DFT results

With PBE, we obtain for ordered In0.8Ga0.2Sb (R3m) (P = 1.5 GPa) (remark: doubtful) a density of states within about 0.2 eV of the Fermi level of 0.027 states/eV per atom.

With SCAN, we obtain for Cu3Au-type Pt3Zn a density of states within about 0.2 eV of the Fermi level of 0.694 states/eV per atom.

Calculations on HfTiN (Cmmm) (biaxially strained by -3% in the (010) plane) with WC yield a density of states within about 0.2 eV of the Fermi level of 0.486 states/eV per atom.

With RPBE, we obtain for Nb2AsP (Imm2) (remark: doubtful) a density of states within about 0.2 eV of the Fermi level of 0.201 states/eV per atom.

With PBEsol, we obtain for ordered PdPtGe0.5Si1.5 (Pm) a density of states within about 0.2 eV of the Fermi level of 0.263 states/eV per atom.

Calculations on Re3Fe3Pt2 (Amm2) (ε_[001] = -1.5%, uniaxial) with PBE yield a density of states within about 0.2 eV of the Fermi level of 0.820 states/eV per atom, a spin polarisation near the Fermi level of 27.46 % and a largest spin moment on one atom of 1.952 μB.

Calculations on CsCl-type CoGa with r2SCAN yield a density of states within about 0.2 eV of the Fermi level of 0.529 states/eV per atom and a mean Fermi velocity of 2.797 10⁵ m/s.

Calculations on ordered Sr0.5Ba0.5NbO3 (P4/mmm) with PBEsol yield a density of states within about 0.2 eV of the Fermi level of 0.240 states/eV per atom.

With PBE, we obtain for TiPdNi2Si4 (Pm) (strained +3.6% in shear between [001] and [010]) a density of states within about 0.2 eV of the Fermi level of 0.568 states/eV per atom.

With PBE, we obtain for Ti2CuAl (P4/mmm) a density of states within about 0.2 eV of the Fermi level of 1.032 states/eV per atom, a mean Fermi velocity of 2.957 10⁵ m/s, a spin polarisation near the Fermi level of -12.60 %, a largest spin moment on one atom of 0.334 μB, a Drude plasma energy (mean over directions) of 4.498 eV and a Drude plasma energy (in the basal plane) of 5.056 eV.

With PBEsol, we obtain for CeAg2Ge2 (I4/mmm) (using the CeNi2Ge2 cell parameters) (remark: doubtful) a density of states within about 0.2 eV of the Fermi level of 0.968 states/eV per atom.

With MS2, we obtain for Si4GeC3 (P-43m) (biaxially strained by -3% in the (001) plane) a density of states within about 0.2 eV of the Fermi level of 0.111 states/eV per atom.

Calculations on InBNAs (P3m1) with LDA yield a density of states within about 0.2 eV of the Fermi level of 0.393 states/eV per atom.

With PBE, we obtain for ordered Sn0.5Ge0.25Si0.25 (Pmm2) ((001) biaxial strain, ε∥ = +2%, ε⊥ = 0) (remark: doubtful) a density of states within about 0.2 eV of the Fermi level of 0.063 states/eV per atom.

With LDA (VWN), we obtain for ordered InP0.5Sb0.5 (R3m) (remark: doubtful) a density of states within about 0.2 eV of the Fermi level of 0.072 states/eV per atom.

Calculations on D019 MoRh3 (P63/mmc) with PBE yield a density of states within about 0.2 eV of the Fermi level of 0.846 states/eV per atom.

With PBEsol, we obtain for ordered Sn0.5Ge0.5P (I-42d) a density of states within about 0.2 eV of the Fermi level of 0.276 states/eV per atom.

Calculations on YGa2 (P6/mmm) with rSCAN yield a density of states within about 0.2 eV of the Fermi level of 0.361 states/eV per atom and a mean Fermi velocity of 6.937 10⁵ m/s.

Calculations on WRuO4 (Cmmm) (biaxially strained by +1% in the (010) plane) with PBE yield a density of states within about 0.2 eV of the Fermi level of 0.487 states/eV per atom, an energy relative to the unstrained cell of 4.401 meV/atom and a mean in-plane stress, positive in tension of 5.874 GPa.

Calculations on Ni3Zn2Al (P4/mmm) (ε_[110] = -2.4%, uniaxial) with PBE yield a density of states within about 0.2 eV of the Fermi level of 0.440 states/eV per atom, an energy relative to the unstrained cell of 1.385 meV/atom and a uniaxial stress, positive in tension of -1.567 GPa.

With r2SCAN, we obtain for CaVO3 (Pm-3m) (using the CaSnO3 cell parameters) a density of states within about 0.2 eV of the Fermi level of 0.357 states/eV per atom, a spin polarisation near the Fermi level of 100 % and a largest spin moment on one atom of 1.091 μB.

Calculations on BaTiPCl (R3m) with PBEsol (remark: doubtful) yield a density of states within about 0.2 eV of the Fermi level of 0.582 states/eV per atom.

With rev-vdW-DF2, we obtain for WCS (C2/m) (at 10 GPa) a density of states within about 0.2 eV of the Fermi level of 0.372 states/eV per atom.

With LDA, we obtain for SbVSe4 (P-6m2) a density of states within about 0.2 eV of the Fermi level of 0.461 states/eV per atom, a spin polarisation near the Fermi level of -26.91 % and a largest spin moment on one atom of 1.115 μB.

Calculations on cubic Laves phase NaPt2 with r2SCAN (remark: doubtful) yield a density of states within about 0.2 eV of the Fermi level of 0.373 states/eV per atom.

Calculations on MoAg (P4/nmm) (on the lattice of ZrAg) with WC yield a density of states within about 0.2 eV of the Fermi level of 0.962 states/eV per atom and a mean Fermi velocity of 3.592 10⁵ m/s.

With PBE, we obtain for Fe2SiP (Pmc21) (nonmagnetic calculation) a density of states within about 0.2 eV of the Fermi level of 0.741 states/eV per atom and an energy relative to the ferromagnetic start of 3.15 meV per Fe atom.

Calculations on FeCoSeTe (Pmm2) with LAK yield a density of states within about 0.2 eV of the Fermi level of 0.522 states/eV per atom and a mean Fermi velocity of 3.370 10⁵ m/s.

Calculations on Ir2PtCoSi4 (Pm) with PBEsol yield a density of states within about 0.2 eV of the Fermi level of 0.265 states/eV per atom.

Calculations on ordered Zn3Sb1.5As0.5 (R-3m) with r2SCAN (remark: doubtful) yield a density of states within about 0.2 eV of the Fermi level of 0.268 states/eV per atom.

With RPBE, we obtain for TiRuNbN3 (P3m1) a density of states within about 0.2 eV of the Fermi level of 0.352 states/eV per atom.

Calculations on indium(III) telluride (P3m1) with LDA yield a density of states within about 0.2 eV of the Fermi level of 0.380 states/eV per atom and an energy relative to the Imm2 structure of 213.0 meV/atom.